| compound | symmetry | theory | result |
|---|---|---|---|
| Y₂CuGa intermetallic | P2₁/m | DFT (r2SCAN) | states at the Fermi level per eV per atom of its element (Y 4d) 0.75; states at the Fermi level per eV per atom of its element (Cu 3d) 0.096; states at the Fermi level per eV per atom of its element (Ga 4s) 0.020; states at the Fermi level per eV per atom of its element (Ga 4p) 0.40 |
| Li4MnBr6F | F-43m | r²SCAN+U+rVV10 | states at the Fermi level per eV per atom of its element (Mn 3d) 0.84; states at the Fermi level per eV per atom of its element (Br 4p) 0.50; states at the Fermi level per eV per atom of its element (F 2p) 0.001 |
| Y₆CO₂N₃ | C2/m | DFT (r2SCAN) | states at the Fermi level per eV per atom of its element (Y 4d) 0.22; states at the Fermi level per eV per atom of its element (C 2p) 0.072; states at the Fermi level per eV per atom of its element (O 2p) 0.025; states at the Fermi level per eV per atom of its element (N 2p) 0.036 |
| Zr₃Co₈Al intermetallic | P3m1 | DFT (r2SCAN) | states at the Fermi level per eV per atom of its element (Zr 4d) 0.44; states at the Fermi level per eV per atom of its element (Co 3d) 0.87; states at the Fermi level per eV per atom of its element (Al 3p) 0.32 |